First-principles data

[DFT-HSE06] SrGa4O7 (C2/c, monoclinic), uniaxial [001] strain of +1.6%, laterally clamped: lowest q = 0 optical phonon frequency ν_opt (minus sign if imaginary) = 77.52 1/cm
[GAM] LaCd3Al2 (P6/mmm, hexagonal): lowest q = 0 optical phonon frequency ν_opt (minus sign if imaginary) = 12.53 1/cm
[rVV10] TiTe3 (P2_1/m, monoclinic), at a pressure of 4 GPa: lowest q = 0 optical phonon frequency ν_opt (minus sign if imaginary) = 38.51 1/cm
[DFT-PBEsol] HgBr3 (C2, monoclinic): lowest q = 0 optical phonon frequency ν_opt (minus sign if imaginary) = 14.21 1/cm, mean high-frequency relative permittivity = 4.423, directionally averaged long-wavelength refractive index = 2.103